| formula | space group | method | static εr |
|---|---|---|---|
| monoclinic Na3Sc(BO3)2 | P21/c | r²SCAN | 10.0 |